Calculated properties

Compound & System & Method & Remark & Result \\
\hline
Si DB (back bonds: 2 Ge, 1 Si) near the HfO$_{2}$/SiO$_{2}$/Si$_{0.75}$Ge$_{0.25}$(001) interface (Si$_{0.75}$Ge$_{0.25}$ pseudomorphic to Si) & 0.6 Å into the Si0.75Ge0.25 from interface 4, the lower (001) face of Si0.75Ge0.25 against SiO2, total charge 0, reaction: Si• + H2 → Si-H + H & r2SCAN meta-GGA & one path at one site in one model; the released atom ends up bonded, not free; an end point may not be fully relaxed; the path dips below its end; the same calculation in HSE06 missed its lab check & reverse barrier 0.42 eV; reaction energy (final less initial state) 0.57 eV \\
chlorine-passivated silicon (001) 2×1 surface having SB steps with rebonded edge atoms & reaction Si2H6(g) + Cl* → SiH3* + SiH3Cl(g) (exchange with a surface group; the two bonds swap partners) at a surface Si atom that is rebonded to a step, surface supercell of 4.73 nm² & r²SCAN+rVV10 & not checked against measurements; other bonds change too; the product isn't quite the equation's & reverse barrier (from the adsorbed products) 0.52 eV \\
near-interfacial V_O in an amorphous SiO$_{2}$/InGaZnO$_{4}$ bilayer, both layers amorphous & 2.2 Å into the amorphous InGaZnO4 from interface 2, total charge 0, reaction: the O vacancy + H2 → 2 H on its cations & r²SCAN+rVV10 & one path at one site in one model; an end point may not be fully relaxed; the products have a lower arrangement; not checked against measurements & reverse barrier 1.17 eV; reaction energy (final less initial state) -0.29 eV \\
a regular Al-O bond near the interface of Al2O3 on cation-terminated In0.5Ga0.5As(001) & 1.3 Å into the amorphous Al2O3 from interface 1, the upper cation-terminated (001) face of In0.5Ga0.5As against Al2O3, total charge 0, reaction: among the atoms of Al-O + H2, a step that breaks Ga-O, O-Al, O-Al and H-H and forms Ga-H, In-O and O-H & r2SCAN meta-GGA & one path at one site in one model; a more direct path may be much lower; not checked against measurements & reverse barrier 0.93 eV \\
near-interfacial V_O in an amorphous Al$_{2}$O$_{3}$/InGa$_{3}$Zn$_{2}$O$_{8}$ bilayer, both layers amorphous & 0.7 Å into the amorphous Al2O3 from interface 1, total charge 0, reaction: the O vacancy + H2 → 2 H on its cations & HSE06 hybrid DFT & one path at one site in one model; not checked against measurements & reverse barrier 2.13 eV \\
α-cristobalite SiO2(101) with 4.9 single silanols per nm² & etch step (*O)Si(CH3)3 + HF(g) + NH3(g) → *OH + NH3(g) + SiF(CH3)3(g) (HF breaking the last Si-O back bond, with NH3 as the proton's relay), 1.63 nm² cell & HSE06-D3(BJ)//r²SCAN+rVV10 with a ωB97M-V cluster correction & r2SCAN+rVV10 missed its lab check on barriers; a higher saddle may lie on the way; a lower path may exist; other bonds change too; the saddle covers only a later part of the step; the saddle covers only part of the step & reverse barrier (from the adsorbed products) 0.90 eV \\
near-interfacial V_O in an amorphous Al$_{2}$O$_{3}$/In$_{3}$GaZn$_{2}$O$_{8}$ bilayer, both layers amorphous & 2.1 Å into the amorphous Al2O3 from interface 2, total charge +1, reaction: H in the O vacancy → the vacancy + H on a nearby anion & r2SCAN meta-GGA & one path at one site in one model; the products have a lower arrangement; not checked against measurements & reverse barrier 0.46 eV; reaction energy (final less initial state) 2.56 eV \\
V_O near the SiO$_{2}$/4H-SiC interface, polar (0001) and (000-1) faces & 0.4 Å into the amorphous SiO2 from interface 2, the C face, (000-1), of 4H-SiC against SiO2, total charge +1, reaction: among the atoms of Si-H-C, a step that breaks C-H and forms C-Si and O-H & HISS & one path at one site in one model; a more direct path may be much lower; the products have a lower arrangement; not checked against measurements & reverse barrier 0.49 eV \\
a regular O atom near the interface of amorphous HfO2 on amorphous In3GaZn2O8 & 0.5 Å into the amorphous In3GaZn2O8 from interface 1, total charge +1, reaction: O-H → H on another O, sought towards the channel's middle & HSE06 hybrid DFT & one path at one site in one model; not checked against measurements & reverse barrier 0.68 eV \\
Si DB (Si_3 back-bonded) near SiO$_{2}$/Si$_{0.75}$Ge$_{0.25}$(001), with Si$_{0.75}$Ge$_{0.25}$ strained to Si & 0.8 Å into the Si0.75Ge0.25 from interface 2, total charge 0, reaction: Si• + H2 → Si-H + H & RPBE & one path at one site in one model; the released atom ends up bonded, not free; an end point may not be fully relaxed; the path dips below its end; the same calculation in HSE06 missed its lab check & reverse barrier 0.86 eV; reaction energy (final less initial state) 0.20 eV \\
an In dangling bond (backed by two As and one O) near the interface of Al2O3 on In-terminated InAs(001) & 0.7 Å into the InAs from interface 2, the lower cation-terminated (001) face of InAs against Al2O3, total charge 0, reaction: In• + H2 → In-H + H & HISS & one path at one site in one model; the released atom ends up bonded, not free; not checked against measurements & reverse barrier 0.09 eV \\
As_2O≡Ga• centre near the interface of Al$_{2}$O$_{3}$ on Ga-terminated GaAs(001) & 0.5 Å into the GaAs from interface 2, the lower cation-terminated (001) face of GaAs against Al2O3, total charge 0, reaction: Ga• + H2O → Ga-OH + H & RPBE & one path at one site in one model; the released atom ends up bonded, not free; the products have a lower arrangement; not checked against measurements & reverse barrier 0.30 eV \\
Si dangling bond back-bonded to three Si atoms near the interface of a Si(001)/SiO$_{2}$/HfO$_{2}$ stack & 0.4 Å into the Si from interface 1, the upper (001) face of Si against SiO2, total charge 0, reaction: Si-H → bare Si + H in a nearby bond & RPBE & one path at one site in one model; the products have a lower arrangement; the same calculation in HSE06 missed its lab check & reverse barrier 0.53 eV; reaction energy (final less initial state) 1.76 eV \\
bare bixbyite In2O3(111) & reaction Hf(NMe2)4 → Hf(NMe2)3* + NMe2* (dissociative adsorption), surface supercell of 1.78 nm² & RPBE//r²SCAN+rVV10 & r2SCAN+rVV10 missed its lab check on barriers; a higher saddle may lie on the way; charge probably enters the slab's conduction band, so it's sensitive to the k-mesh and method; the saddle covers only a later part of the step & reverse barrier 0.60 eV \\
a Ge dangling bond (backed by three Ge) near the interface of Al2O3 on Ge(001) & 0.7 Å into the Ge from interface 1, the upper (001) face of Ge against Al2O3, total charge 0, reaction: Ge• + H2O → Ge-OH + H & HSE06 hybrid DFT & one path at one site in one model; the released atom ends up bonded, not free; not checked against measurements & reverse barrier 0.80 eV \\
a regular O atom near the interface of amorphous Al2O3 on amorphous InGaZnO4 & 3.8 Å into the amorphous InGaZnO4 from interface 1, total charge +1, reaction: O-H → H on another O, sought towards the channel's middle & r2SCAN meta-GGA & one path at one site in one model; not checked against measurements & reverse barrier 1.22 eV \\
near-interface N-Si2 dangling bond in the Si$_{4}$O$_{5}$N$_{2}$/Si(001) system & 3.7 Å into the amorphous Si4O5N2 from interface 2, total charge 0, reaction: N• + H2 → N-H + H & r2SCAN meta-GGA & one path at one site in one model; not checked against measurements & reverse barrier 0.65 eV \\
an O vacancy near the interface of amorphous Hf0.5Zr0.5O2 on amorphous SiO2 & 0.3 Å into the amorphous Hf0.5Zr0.5O2 from interface 1, total charge +1, reaction: H in the O vacancy → the vacancy + H on a nearby anion & HISS & one path at one site in one model; an end point may not be fully relaxed; the products have a lower arrangement; not checked against measurements & reverse barrier 0.13 eV; reaction energy (final less initial state) 2.20 eV \\
GaAs(110), with one OH on each top Ga and one H on each top As & etch step *Ga + *AsH2 + HF(g) → *Ga-F + AsH3(g) (HF turning AsH2 into AsH3; once the site has reacted with 1 HF), cell area 1.35 nm² & HSE06-D3(BJ)//r²SCAN+rVV10 & not checked against measurements; a higher saddle may lie on the way; a lower path may exist; a surface atom is also pulled from its site; the saddle covers only a later part of the step; the saddle covers only part of the step; the surface is metastable, as it has a lower form & reverse barrier (from the adsorbed products) 0.22 eV \\
regular Ga-O bond near the a-HfO$_{2}$/a-InGa$_{3}$Zn$_{2}$O$_{8}$ interface & 1.6 Å into the amorphous InGa3Zn2O8 from interface 2, total charge 0, reaction: among the atoms of Ga-O + H2, a step that breaks Ga-O, In-O, In-O, Hf-O, Hf-H and H-H and forms In-H, O-Hf and O-H & r2SCAN meta-GGA & one path at one site in one model; a more direct path may be much lower; the products have a lower arrangement; not checked against measurements & reverse barrier 0.16 eV \\
a-Si$_{3}$N$_{4}$ (4.3 F nm⁻², 4.3 NH nm⁻²) & etch step (*N)3SiF + HCl(g) → (*N)2SiClF + *NH (HCl breaking the Si-N back bond), at the Si atom initially bonded to one F (1.58 Å) and three N (1.73, 1.77, 1.80 Å), 1.77 Å bond cleaved, 1.16 nm² surface cell & RPBE//r²SCAN+rVV10 & r2SCAN+rVV10 missed its lab check on barriers; a higher saddle may lie on the way; its edge-sharing tetrahedra may be unusually reactive; one patch of a glass that a learned potential made; one site of one small amorphous model; the saddle covers only a later part of the step; the saddle covers only part of the step; the surface is metastable, as it has a lower form & reverse barrier 0.31 eV \\
near-interfacial V_O in an amorphous HfO$_{2}$/InGaZn$_{4}$O$_{7}$ bilayer, both layers amorphous & 2.7 Å into the amorphous InGaZn4O7 from interface 1, total charge +1, reaction: H in the O vacancy → the vacancy + H on a nearby anion & r2SCAN meta-GGA & one path at one site in one model; not checked against measurements & reverse barrier 0.93 eV \\
hydroxylated monoclinic ZrO2(-111), with 4.5 bridging OH per nm² & reaction O-H* + SiH2(NEt2)2 → O-SiH2(NEt2)* + HNEt2 (first ligand exchange), 1.33 nm² cell & RPBE//r²SCAN+rVV10 & r2SCAN+rVV10 missed its lab check on barriers; a higher saddle may lie on the way; the by-product is still bonded & reverse barrier (from the adsorbed products) 0.09 eV \\
Si0.5Ge0.5(100)-(2×1), with one H on each dimer atom & etch step (*Ge)(*GeH)(*Si)SiF + HF(g) + H2O(g) → (*GeH)(*Si)SiF2 + *GeH + H2O(g) (HF breaking the Si-Ge back bond, with H2O as the proton's relay), at the Si that starts bonded to F at 1.61, Si at 2.36, Ge at 2.39 and Ge at 2.46 Å, whose 2.39 Å bond breaks, 1.22 nm² cell & r²SCAN+rVV10 & this method missed its lab check on barriers; a higher saddle may lie on the way; one random arrangement of the alloy; the saddle covers only a later part of the step; the saddle covers only part of the step & reverse barrier (from the adsorbed products) 1.19 eV \\
ordinary Si-Si bond close to the interface of SiO$_{2}$ with Si$_{0.5}$Ge$_{0.5}$(001) coherently strained to Si & 1.6 Å into the Si0.5Ge0.5 from interface 1, total charge 0, reaction: Si-Si + HF → Si-F + H-Si & RPBE & one path at one site in one model; the products have a lower arrangement; not checked against measurements & reverse barrier 1.40 eV; reaction energy (final less initial state) 0.45 eV \\
amorphous HfO$_{2}$ surface with an OH density of 6.7 nm⁻² & reaction O-H* + MoO2Cl2 → O-MoO2Cl* + HCl (first ligand exchange), surface supercell of 1.19 nm² & HSE06-D3(BJ)//r²SCAN+rVV10 & r2SCAN+rVV10 missed its lab check on barriers; one patch of a glass that a learned potential made; other bonds change too; the saddle may be that of another motion & reverse barrier (from the adsorbed products) 0.29 eV; overall barrier (largest rise from any state to a later one, desorption included) 1.14 eV \\
an O vacancy near the interface of amorphous ZrO2 on amorphous Al2O3 & 0.1 Å into the amorphous Al2O3 from interface 1, total charge 0, reaction: the O vacancy + H2 → 2 H on its cations & HISS & one path at one site in one model; the H2 is bound to the site; a doubtful saddle; no saddle lies above both ends; not checked against measurements & reverse barrier 1.57 eV \\
regular O atom near the interface of amorphous Al2O3 on β-Ga2O3(-201) & 1.1 Å into the amorphous Al2O3 from interface 1, total charge +1, reaction: O-H → H on another O, sought towards the channel's middle & r2SCAN meta-GGA & one path at one site in one model; the end is hardly a minimum; not checked against measurements & reverse barrier 0.03 eV \\
amorphous InGaZnO$_{4}$ surface with an OH density of 6.9 nm⁻² & reaction O-H* + SiH3(NiPr2) → O-SiH3* + HNiPr2 (first ligand exchange), surface supercell of 1.16 nm² & rev-vdW-DF2//r²SCAN+rVV10 & r2SCAN+rVV10 missed its lab check on barriers; a higher saddle may lie on the way; one patch of a glass that a learned potential made; the by-product is still bonded & reverse barrier (from the adsorbed products) 0.63 eV \\
GaN(10$\bar{1}$0) surface with one OH on every surface Ga atom and one H on every surface N atom & etch step *Ga + *OH + HBr(g) → *Ga-Br + H2O(g) (HBr turning OH into H2O), in-plane cell area of 0.99 nm² & HSE06-D3(BJ)//r²SCAN+rVV10 & not checked against measurements; a higher saddle may lie on the way; the saddle covers only a later part of the step; the saddle covers only part of the step & reverse barrier (from the adsorbed products) 0.70 eV \\
fluorinated anatase TiO2(101), with 5.2 terminal F and 5.2 bridging F per nm² & etch step *TiF2 + *O + HF(g) + H2O(g) → *TiF2-F + *O-H + H2O(g) (HF splitting its H-F bond over TiF2 and O, with H2O as the proton's relay), 1.16 nm² cell & r²SCAN+rVV10 & not checked against measurements; a higher saddle may lie on the way; the product is barely a minimum; the saddle covers only a later part of the step; the saddle covers only part of the step & reverse barrier (from the adsorbed products) 0.03 eV \\
Ge(001)-(2×1):Cl surface, apart from the reacting sites & reaction BH3(g) → BH2* + H* (dissociative adsorption) at the two atoms of one dimer (bare Ge and bare Ge), surface supercell of 2.56 nm² & RPBE//r²SCAN+rVV10 & r2SCAN+rVV10 missed its lab check on barriers; other bonds change too & reverse barrier 0.34 eV \\